Computed values

crystal  space group  theory  states at the Fermi level [per eV per atom]
orthorhombic CsYbInSe3  Cmcm, No. 63  r²SCAN+rVV10  0.54